Simulation summary

Task: estimate the MACE-MPA-0 (machine-learned potential) result for SnMgSe2 [No. 123] (remark: doubtful: the cell and its end members may not have kept one structure).
Answer: mixing energy relative to SnSe and MgSe in the Fm-3m structure 83.43 meV/atom